ordered Sn0.375Ge0.5625Si0.0625 in Cm, neutral interstitial Ge (Ge_i), 32-atom cell, from the pure elements
functional: DFT-r2SCAN
formation energy E_f: 2.61 eV

B2 FeAl, Nb incorporated on the Al sublattice (Nb_Al), 1 in 16
functional: DFT-r2SCAN
remark: doubtful: the cells may be in different spin or electronic states, so their differences needn't come from the stated change
substitutional energy: -1.37 eV